formula; functional; result
the reaction cyclo[C(CC)CCCHCHCH]* → CCHCHCHC(C)CC* on Mo(321); rev-vdW-DF2; "C–C distance at the transition state (breaking bond) 2.07 Å; imaginary frequency of the transition state (magnitude, rigid slab) 355 cm⁻¹; net charge on the adsorbate at the saddle point (Bader partitioning) -3.12 e; change in forward activation energy on including zero-point energy -0.11 eV"
gas-phase reaction SH → S + H; PBE0-D3(BJ); "length of the S-H bond to the dissociating ligand before dissociation 1.345 Å; total WMBO to the leaving ligand 0.98; relaxed stretching force constant of the bond being broken 421 N/m; QTAIM charge of the leaving ligand in the reactant -0.03 e; ΔE_elec for dissociation into unrelaxed fragments 363 kJ mol⁻¹"